DFT results

Compound & Space group & System & Theory & Remark & Highest phonon wavenumber at q = 0 (without LO–TO splitting) [cm^-1] \\
\hline
trigonal Ge2 O6 Zr1 & P-31m & +2.25% shear strain between [11-20] and [0001] & DFT-PBEsol & without LO-TO splitting & 747 \\
Rb2ZrCl2I4 & C2/m & +1.5% biaxial strain in the (001) plane, other dimensions held & PET-OMAD-S (machine-learned potential) & without LO-TO splitting & 307 \\
B4N2PAs & P3m1 & +0.75% shear strain between [11-20] and [0001] & PET-MAD-S 1.6 (machine-learned potential) & without LO-TO splitting & 1007 \\
monoclinic NaCdI$_{3}$ (sodium cadmium iodide) & C2/m & on the lattice of AgCdI3 & SevenNet-0+D3(BJ) (machine-learned potential) & without LO-TO splitting & 228 \\